DFT results

According to PET-MAD-S 1.6 (machine-learned potential), ScAgFr₂Br₂Cl₄ (space group I4/mmm) has an E_f of -2.01 eV/atom.
At the r²SCAN+rVV10 level, intermetallic HfIrCo₄ (space group F4̄3m) (remark: doubtful: it includes the strain energy of another functional's geometry) shows an E_f of -0.31 eV/atom.
At the PBEsol+D3 level, In₄PAs₂Sb (space group P4̄2m) (remark: doubtful: it includes the strain energy of another functional's geometry) shows an E_f of -0.14 eV/atom.
At the MACE-MPA-0+D3(BJ) (machine-learned potential) level, CdCu₂SiTeS₃ (space group Cm) shows an E_f of -0.43 eV/atom.
According to LDA, Sb₄Si₃GeS₄ (space group I4̄2m) (remark: doubtful: it includes the strain energy of another functional's geometry) has an E_f of 0.09 eV/atom.
According to PBEsol, the strontium oxide Sr₄O₃ (space group P4̄3m) has an E_f of -2.22 eV/atom.
According to LDA, ordered HgSe₀.₅Te₀.₅ (space group I4̄2d) has an E_f of -0.17 eV/atom.
At the AM05 level, the strontium iridium rhodium boride SrIrRhB₂ (space group I4̄m2) (remark: doubtful: it includes the strain energy of another functional's geometry) shows an E_f of -0.51 eV/atom.
According to r²SCAN+SOC, Au₂Mg₂Sr₂Si₃Ge (space group C2) has an E_f of -0.55 eV/atom.
At the WC level, intermetallic SrZnAgSn₂ (space group I4̄m2) shows an E_f of -0.38 eV/atom.
According to r²SCAN+D3(BJ)-ATM, Nb₂O₂I₃Br (space group P1) has an E_f of -1.70 eV/atom.
At the PBEsol level, the calcium thallium indium chloride CaTlInCl₄ (space group Cm) shows an E_f of -1.56 eV/atom.
According to LAK, intermetallic Pt₂PdGa (space group P4/mmm) has an E_f of -0.44 eV/atom.
At the LDA level, intermetallic TaIrCuAl (space group F4̄3m) shows an E_f of -0.48 eV/atom.
At the MACE-MPA-0 (machine-learned potential) level, Nb₃TaN₄O₄ (space group Cm) shows an E_f of -1.81 eV/atom.
At the r2SCAN level, InScB2Sb4 (space group I-42m) shows an E_f of 0.16 eV/atom.
At the PBEsol level, Mg2Hg3S4Te (space group R3m) shows an E_f of -0.54 eV/atom.
At the PET-OMAD-S (machine-learned potential) level, Mg3Au2Zn (space group P4/mmm) shows an E_f of -0.43 eV/atom.
According to rVV10, Ti4S5Se3 (space group Pm) has an E_f of -1.31 eV/atom.
At the r²SCAN+D3(BJ)-ATM level, the potassium lithium scandium iodide K₂LiScI₆ (space group I4/m) (remark: doubtful: it includes the strain energy of another functional's geometry) shows an E_f of -1.73 eV/atom.
According to PBEsol, intermetallic MgSn₅ (space group P6̄2m) has an E_f of -0.05 eV/atom.
At the SCAN level, the cesium magnesium cadmium phosphide CsMg₂Cd₂P₃ (space group P4mm) shows an E_f of -0.54 eV/atom.
According to r2SCAN, Al3P2Sb (space group P-4m2) has an E_f of -0.53 eV/atom.
According to HSE06, intermetallic Co₄Cu₅ (space group I4/mmm) has an E_f of 0.02 eV/atom.
At the HSE06 level, the thallium magnesium yttrium chloride TlMgYCl₆ (space group P312) shows an E_f of -2.06 eV/atom.
At the r2SCAN level, intermetallic MnNi₅ (space group Cmmm) shows an E_f of -0.13 eV/atom.
According to HSE06, the barium strontium calcium telluride Ba₂SrCaTe₄ (space group Cmmm) has an E_f of -1.93 eV/atom.
According to SevenNet-l3i5 (machine-learned potential), YAgSi (space group P-6m2) has an E_f of -0.51 eV/atom.
According to r2SCAN, intermetallic RuRh₂Pt (space group P4/mmm) has an E_f of -0.04 eV/atom.
According to r2SCAN, intermetallic NbVCu₈ (space group Cmmm) has an E_f of 0.05 eV/atom.
At the HSE06 level, MgHfPd (space group P4/nmm) shows an E_f of -0.62 eV/atom.
At the PET-OMat-S (machine-learned potential) level, ordered Cs₂S₀.₅Se₀.₅ (space group P4/mmm) shows an E_f of -1.05 eV/atom.